wurtzite ZnO alloyed with Be at 8.33% of the cation sites, (0001) film at 0% biaxial strain, one quasi-random Zn44Be4O48 cell, single domain by r2SCAN+rVV10 (remark: not checked against measurements) => piezoelectric tensor element e33 1.28 C m⁻², piezoelectric tensor element e31 -0.65 C m⁻², piezoelectric tensor element e15 -0.51 C m⁻², piezoelectric stress constant e$_{31}$,f of a clamped thin film -1.30 C m⁻²
wurtzite-type Al$_{0.67}$Sc$_{0.33}$N with zinc substituted on 2.08% and titanium on 2.08% of the cation sites, stress-free, one quasi-random Al30Sc16TiZnN48 cell, single domain by DFT-PBEsol (remark: not checked against measurements) => piezoelectric tensor element e33 2.85 C m⁻², piezoelectric tensor element e31 -0.76 C m⁻², piezoelectric tensor element e15 -0.24 C m⁻², piezoelectric stress constant e$_{31}$,f of a clamped thin film -2.90 C m⁻²
wurtzite Ga$_{0.75}$Sc$_{0.25}$N alloyed with Al at 50% of the cation sites, stress-free, one quasi-random Al24Sc12Ga12N48 cell, single domain by DFT-PBEsol (remark: not checked against measurements) => piezoelectric tensor element e33 2.05 C m⁻², piezoelectric tensor element e31 -0.66 C m⁻², piezoelectric tensor element e15 -0.28 C m⁻², piezoelectric stress constant e$_{31}$,f of a clamped thin film -1.71 C m⁻²
wurtzite-type AlN with indium substituted on 4.17% and lutetium on 4.17% of the cation sites, stress-free, one quasi-random Al44In2Lu2N48 cell, single domain by r2SCAN+rVV10 (remark: not checked against measurements) => piezoelectric tensor element e33 1.56 C m⁻², piezoelectric tensor element e31 -0.62 C m⁻², piezoelectric tensor element e15 -0.32 C m⁻², piezoelectric stress constant e$_{31}$,f of a clamped thin film -1.12 C m⁻²
wurtzite-type AlN with magnesium substituted on 16.7% and silicon on 16.7% of the cation sites, (0001) film at +1% biaxial strain, one quasi-random Al32Mg8Si8N48 cell, single domain by r2SCAN+rVV10 (remark: not checked against measurements) => piezoelectric tensor element e33 1.64 C m⁻², piezoelectric tensor element e31 -0.52 C m⁻², piezoelectric tensor element e15 -0.24 C m⁻², piezoelectric stress constant e$_{31}$,f of a clamped thin film -1.05 C m⁻²
wurtzite-type AlN with zinc substituted on 12.5% and molybdenum on 4.17% of the cation sites, stress-free, one quasi-random Al40Zn6Mo2N48 cell, single domain by r2SCAN+rVV10 (remark: not checked against measurements; the gap is narrow, which makes responses unsure) => piezoelectric tensor element e33 1.58 C m⁻², piezoelectric tensor element e31 -0.57 C m⁻², piezoelectric tensor element e15 -0.28 C m⁻², piezoelectric stress constant e$_{31}$,f of a clamped thin film -1.10 C m⁻²
cation–anion codoped Pca2₁ Hf$_{0.5}$Zr$_{0.5}$O$_{2}$ (Gd on 3.12% of cation sites, F on 1.56% of anion sites), stress-free, one quasi-random Zr16Hf15GdO63F cell, single domain, axis 1 the long one and 3 along the polarization as counted from fluorite by DFT (LDA) (remark: not checked against measurements) => piezoelectric tensor element e33 -1.61 C m⁻², piezoelectric tensor element e31 -1.21 C m⁻², piezoelectric tensor element e32 -1.52 C m⁻², piezoelectric tensor element e15 -0.17 C m⁻², piezoelectric tensor element e24 0.74 C m⁻²
wurtzite AlN with Zn on 12.5% of the cation sites and Ti on 12.5% of the cation sites, stress-free, one quasi-random Al36Zn6Ti6N48 cell, single domain by r2SCAN+rVV10 (remark: not checked against measurements) => piezoelectric tensor element e33 1.75 C m⁻², piezoelectric tensor element e31 -0.59 C m⁻², piezoelectric tensor element e15 -0.25 C m⁻², piezoelectric stress constant e$_{31}$,f of a clamped thin film -1.29 C m⁻²